gallium(III) nitride, substitutional Pt impurity at the Ga site, charge -1, 2 unpaired electrons; r²SCAN; nearest-neighbor Pt–N distance: 2.07 Å; Pt–N stretching force constant for the nearest N atom: 7.4 eV/Å²; platinum–nitrogen separation for the 2nd through 4th closest neighboring nitrogen atoms: 2.20 Å; bond-stretching force constant between platinum and each of its 2nd to 4th closest nitrogen atoms: 5.2 eV/Å²